| formula | symmetry | functional | largest lasting moment of a d shell in the paramagnet [μB] | largest instantaneous moment of a d shell [μB] | mass enhancement of the quasiparticles |
|---|---|---|---|---|---|
| MnGa2SbO8 | Cmmm | PBEsol+DMFT | 2.287 | 2.690 | 1.845 |